Computed values

ordered In0.5Ga0.5Se in R3m, rhombohedral
functional: LDA
wavenumber of the lowest-lying optical phonon at the Brillouin zone centre (negative if imaginary): 45.92 cm-1

InSbSe3 in R3m, rhombohedral
functional: PBE+D4
wavenumber of the lowest-lying optical phonon at the Brillouin zone centre (negative if imaginary): 50.42 cm-1

Cd3SSeTe in Imm2, orthorhombic
functional: Stillinger-Weber (force field)
wavenumber of the lowest-lying optical phonon at the Brillouin zone centre (negative if imaginary): 74.23 cm-1

Hf2CoCuGe2 in R3m
functional: PET-OMat-S (machine-learned potential)
wavenumber of the lowest-lying optical phonon at the Brillouin zone centre (negative if imaginary): 94.82 cm-1

ordered InTe0.5Se0.5 in P4/mmm, tetragonal
functional: r²SCAN
wavenumber of the lowest-lying optical phonon at the Brillouin zone centre (negative if imaginary): -41.05 cm-1

ordered Mg0.5Cd0.25Hg0.25Te in Cm, monoclinic
functional: PET-OMat-S (machine-learned potential)
wavenumber of the lowest-lying optical phonon at the Brillouin zone centre (negative if imaginary): 23.85 cm-1

ordered InP0.2As0.6Sb0.2 in R3m, rhombohedral
functional: PET-MAD-S 1.6 (machine-learned potential)
wavenumber of the lowest-lying optical phonon at the Brillouin zone centre (negative if imaginary): 29.68 cm-1

Co3Ni2 in C2/m, monoclinic
functional: MEAM (force field)
wavenumber of the lowest-lying optical phonon at the Brillouin zone centre (negative if imaginary): 201.1 cm-1

HgZn2Te3 in P3m1, trigonal
functional: PBEsol
wavenumber of the lowest-lying optical phonon at the Brillouin zone centre (negative if imaginary): 23.85 cm-1

HfZr2CN2 in P-3m1, trigonal
functional: PET-OMat-S (machine-learned potential)
wavenumber of the lowest-lying optical phonon at the Brillouin zone centre (negative if imaginary): 101.5 cm-1

MgCd2SeTe2 in P3m1, trigonal
functional: PBE
wavenumber of the lowest-lying optical phonon at the Brillouin zone centre (negative if imaginary): 28.29 cm-1

Pd2Ni3 in C2/m, monoclinic
functional: MACE-MPA-0 (machine-learned potential)
wavenumber of the lowest-lying optical phonon at the Brillouin zone centre (negative if imaginary): 103.9 cm-1

Cd2HgSTe2 in Imm2, orthorhombic
functional: PET-MAD-S 1.6+D3(BJ) (machine-learned potential)
wavenumber of the lowest-lying optical phonon at the Brillouin zone centre (negative if imaginary): 10.68 cm-1

GaAl2AsSb2 in P3m1, trigonal
functional: PET-OMat-S (machine-learned potential)
wavenumber of the lowest-lying optical phonon at the Brillouin zone centre (negative if imaginary): 44.52 cm-1

Co2ZnSn in P4/mmm, tetragonal
functional: PBEsol
wavenumber of the lowest-lying optical phonon at the Brillouin zone centre (negative if imaginary): 146.8 cm-1

TiTaNbC3 in I4mm, tetragonal
functional: MACE-MPA-0 (machine-learned potential)
wavenumber of the lowest-lying optical phonon at the Brillouin zone centre (negative if imaginary): 144.5 cm-1

ZnSiO3 in C2/m, monoclinic
functional: rigid-ion Morse (force field)
remark: doubtful: it relaxed to a cell whose proportions differ from the given one's by over 8%
wavenumber of the lowest-lying optical phonon at the Brillouin zone centre (negative if imaginary): 101.4 cm-1

ordered In0.4Al0.6P in Imm2, orthorhombic
functional: PBEsol
wavenumber of the lowest-lying optical phonon at the Brillouin zone centre (negative if imaginary): 63.99 cm-1
one-third of the trace of the high-frequency dielectric tensor: 9.285

TaW6 in C2/m
functional: PET-MAD-S 1.6 (machine-learned potential)
wavenumber of the lowest-lying optical phonon at the Brillouin zone centre (negative if imaginary): 110.7 cm-1

ErTaO4 in I-4m2, tetragonal
functional: SevenNet-l3i5 (machine-learned potential)
wavenumber of the lowest-lying optical phonon at the Brillouin zone centre (negative if imaginary): 21.70 cm-1

ordered Ga0.8Al0.2As in I-4, tetragonal
functional: PBEsol
wavenumber of the lowest-lying optical phonon at the Brillouin zone centre (negative if imaginary): 85.56 cm-1

TiVSi2 in Immm, orthorhombic
functional: PET-OMat-S (machine-learned potential)
wavenumber of the lowest-lying optical phonon at the Brillouin zone centre (negative if imaginary): 81.34 cm-1

MoPBr in P63mc, hexagonal
functional: PET-MAD-S 1.6+D3(BJ) (machine-learned potential)
wavenumber of the lowest-lying optical phonon at the Brillouin zone centre (negative if imaginary): 26.38 cm-1

NbCo2Al in P4/mmm
functional: PBE
wavenumber of the lowest-lying optical phonon at the Brillouin zone centre (negative if imaginary): 162.3 cm-1

YSc2In2N5 in I4mm, tetragonal
functional: PET-OMat-S (machine-learned potential)
wavenumber of the lowest-lying optical phonon at the Brillouin zone centre (negative if imaginary): 89.38 cm-1

EuIn2Bi2 in P-3m1, trigonal
functional: PET-OMat-S (machine-learned potential)
wavenumber of the lowest-lying optical phonon at the Brillouin zone centre (negative if imaginary): 37.61 cm-1

Pt2NiCuAl5 in P3m1
functional: PBEsol
wavenumber of the lowest-lying optical phonon at the Brillouin zone centre (negative if imaginary): 56.80 cm-1

CaZrO3 in P3m1, trigonal
functional: MACE-MPA-0 (machine-learned potential)
wavenumber of the lowest-lying optical phonon at the Brillouin zone centre (negative if imaginary): 154.2 cm-1

NbW3 in Cmmm
functional: PET-OMat-S (machine-learned potential)
wavenumber of the lowest-lying optical phonon at the Brillouin zone centre (negative if imaginary): 93.13 cm-1

MgGeO3 in C2/m, monoclinic
functional: MACE-MPA-0+D3(BJ) (machine-learned potential)
wavenumber of the lowest-lying optical phonon at the Brillouin zone centre (negative if imaginary): 135.3 cm-1

TiW4 in R-3m, rhombohedral
functional: EAM (force field)
wavenumber of the lowest-lying optical phonon at the Brillouin zone centre (negative if imaginary): 136.6 cm-1

TiIrSi2 in P21/m, monoclinic
functional: PET-MAD-S 1.6 (machine-learned potential)
wavenumber of the lowest-lying optical phonon at the Brillouin zone centre (negative if imaginary): 90.06 cm-1